Calculated properties

Q: What does DD-r2SCAN + one-dimensional multiphonon theory with HSE06 coupling give for Ga_{Si}–Ga_{Si} in Si-I (μ_tot(q = -1) = 1 μB, μ_tot(q = -2) = 0 μB) (remark: the pair isn't bound at some charges; other routes probably dominate; such values missed their lab check badly, and real capture can be far faster)?
A: The direct NMP electron capture cross section, 300 K, charge state -1 is 1.5e-19 cm².

Q: What does optB88-vdW//rev-vdW-DF2 give for HCOOH* → HCOO* + H* on Mo(321) precovered with 5.4 I/nm² (lateral cell area: 1.11 nm²) (remark: the same calculation in rev-vdW-DF2 missed its lab check on clean surfaces' barriers; the layer rearranges into a higher form than its reference, and a lower one may exist)?
A: The activation energy from the adsorbed reactant is 0.28 eV and the reverse activation barrier from the separately adsorbed products is 1.50 eV.

Q: What does HSE06 ΔSCF give for a Si atom (bonded to 4 O at 1.58 to 1.64 Å; 3.9 Å from the defect's centre; 0.5 Å into the amorphous SiO2 from the interface) at interstitial H (charge +1; 1.0 Å into the amorphous SiO2 from the interface) in a stack of orthorhombic Hf0.5Zr0.5O2(100) on amorphous SiO2 (remark: atoms' shifts narrowly missed their lab check; one small model of the interface; the alloy is an ordered stand-in; the frozen core made Si's shifts 12% too large in test molecules)?
A: The Si 2p chemical shift from the average binding energy in the bulk-like region of the amorphous SiO2 in the absence of the defect is -0.51 eV.

Q: What does optB88-vdW//rev-vdW-DF2 give for cleavage of Si3H8* into SiH3SiHSiH3* + H* on a NiSi2(111) slab terminated by Si and pre-covered by 1.7 PF3 per nm² (lateral cell area: 1.15 nm²) (remark: the same calculation in rev-vdW-DF2 missed its lab check on clean surfaces' barriers; an adsorbed state may be short-lived)?
A: The reverse activation barrier from the separately adsorbed products is 1.54 eV.

Q: What does HSE06 ΔSCF on r2SCAN+rVV10 geometries give for a Ru atom (bonded to 10 C, and to Hf of the surface) of intact adsorbed RuCp2 on amorphous HfO2 surface with F at an areal density of 6.7 atoms/nm² (areal coverage of 0.84 per square nanometer) (remark: not checked against measurements; one small patch, and a learned potential made the glass; the surface is metastable, as it has a lower form; less sure for a transition metal in a compound)?
A: The core-level Ru 3d5/2 binding-energy shift (relative to Ru bonded to 10 C in gaseous RuCp2) is 0.53 eV.

Q: What does HSE06 hybrid DFT give for gallium on the arsenic site near the HfO2/GaAs(110) interface (1.1 Å deep in GaAs, measured from interface 1 (upper (110) face of GaAs against HfO2), 3 Ga + 1 Hf neighbours) (remark: one site in one model)?
A: The M_tot (spin) for charge state +1 is 1 μ_B, the length of the shortest bond formed by the Ga atom, with Ga, in the +1 charge state is 2.447 Å, the IAO charge on the gallium atom (q = +1) is -0.01 e and the highest Hirshfeld atomic spin density, on Ga, q = +1 is 0.24 μ_B.

Q: What does HSE06 ΔSCF on r2SCAN+rVV10 geometries give for an O atom (bonded to H and C) of intact adsorbed HCOOH on bare (111) slab of bixbyite-phase In2O3 (areal coverage of 0.56 per square nanometer) (remark: at best metastable, as a reacted form is lower; a bond of the surface opens)?
A: The binding energy E_b of the oxygen 1s level with respect to the vacuum level of the surface without adsorbates (calibrated to one measured line) is 537.13 eV and the oxygen 1s core-electron binding energy shift (ΔCEBE) from the same level in the substrate is 2.23 eV.

Task: estimate the binary-encounter-Bethe (BEB) theory on G0W0 levels//ωB97X-D3(BJ) result for gaseous FeF(CO)2 (name: dicarbonylfluoroiron) (remark: not checked against measurements; a ground state's spin is unsure).
Answer: maximum total electron ionization cross section σ_max 11.2 Å² and electron kinetic energy at the ionisation cross-section peak (E_peak) 104 eV

Q: What does optB88-vdW//rev-vdW-DF2 give for the reaction Al(CH3CH(CH2)CH3)3I* → Al(CH3CH(CH2)CH3)2I* + CH3CH(CH2)CH3* on Al/Cu-terminated θ-CuAl2(101) (remark: this method puts whole depositions too far uphill)?
A: The energy change of the surface reaction, each species adsorbed on its own is -0.48 eV.

Task: estimate the RPBE ΔSCF on r2SCAN+rVV10 geometries result for a Cl atom (bonded to Si) of intact adsorbed SiMeCl3 on uncovered (111) face of rhodium (areal coverage of 1.01 per square nanometer) (remark: its lab check passed, but had no case like this; at best metastable, as a reacted form is lower; the hole is probably overscreened in this small cell; a charge-transfer final state, so the main line may lie higher).
Answer: Cl 2p3/2 binding energy (referenced to the Fermi level, calibrated to one measured line) 200.48 eV

Task: estimate the r2SCAN with half a core hole result for an O atom (neighbours Ga at 1.84 Å (which has 4 O), Ga at 1.85 Å (4 O), Ga at 2.13 Å (5 O)) in non-crystalline Ga2O3 (sample 7, generated by quenching, no defect introduced, smeared by 1 eV, energy axis anchored to the peak position measured for ZnO) (remark: such values missed their lab check; a learned potential made the glass).
Answer: onset energy of the oxygen K-edge NEXAFS spectrum at the 0.25 Mb level 532.64 eV, normalized first moment of the O K-edge XAS spectrum over 528–548 eV 539.20 eV, O K-edge XAS peak position (1st of 4 peaks) 534.6 eV, position of the 2nd of 4 oxygen K-edge absorption peaks 538.3 eV, E_peak (O K-edge absorption, peak 3 of 4) 540.3 eV and X-ray absorption peak energy E_p (O K edge, 4th of 4 peaks) 543.4 eV

Task: estimate the r2SCAN with semicore states result for an O atom (bonded to 3 Ga at 1.85 to 1.90 Å) (the higher in coupling of 2 such) in amorphous GaZnO_x (Ga/Zn = 5/1) (quenched sample no. 3, free of defects) (remark: such values missed their lab check; a learned potential made the glass).
Answer: nuclear quadrupole coupling constant C_Q of ¹⁷O 6.26 MHz